Simulation summary

| Crystal | Symmetry | System | observed | Theory | Remark | Result |
|---|---|---|---|---|---|---|
| Mg3InGaO6 | R3m | -4.5% uniaxial strain along [0001], other dimensions held | - | DFT (PBEsol) | - | energy relative to the unstrained cell 18.45 meV/atom; uniaxial stress, positive in tension -11.04 GPa |
| GaCuS2 | No. 156 | biaxial ε∥ = -1%, (0001) plane | unstrained GaCuS2 (gallite, I-42d): density 4.35 g/cm³ (calculated from X-ray cell) | DFT (PBEsol) | - | lattice constant a 3.689 Å; lattice constant c 6.169 Å; density 4.508 g/cm³; longest distance from S to its first shell of neighbours 2.372 Å |
| InZn2PO2 | No. 139 | - | - | MACE-MPA-0 (machine-learned potential) | without LO-TO splitting | top optical phonon 455 cm⁻¹ |
| Ba4Zr3SnO12 | P4/mmm | +2% biaxial strain in the (001) plane | - | MACE-MPA-0 (machine-learned potential) | - | energy relative to the unstrained cell 10.70 meV/atom; mean in-plane stress, positive in tension 5.375 GPa |
| CuCo | No. 12 | atomic ordering with C2/m symmetry | - | DFT (PBE) | - | volume 11.4 Å³ per atom |
| Hf2S3Se | - | sheet, +3% uniaxial strain in its plane, at right angles to a shortest lattice vector, other dimensions held | - | RPBE | - | electron affinity 4.90 eV |
| TiSiO4 | No. 65 | - | - | DFT-LDA | - | transverse speed of sound in a polycrystal 5.970 km/s; elastic Debye temperature 952.9 K |
| MnTiCa2O6 | No. 225 | - | - | SevenNet-l3i5 (machine-learned potential) | not the ground state | bulk modulus 170 GPa |
| TiZrSr2O6 | No. 124 | - | - | DFT (PBE) | - | volume 13.4 Å³ per atom |
| vacancy-ordered double perovskite SnCs2I6 | - | uniaxial strain ε = +1% along [111] | - | HSE06@PBE | - | calculated band gap 0.98 eV |
| Ta2VC3 | P-6 | - | - | PET-OMat-S (machine-learned potential) | - | energy of formation -0.08 eV per atom |
| WHfO5 | No. 6 | - | - | DFT (PBEsol) | - | calculated band gap 0.35 eV |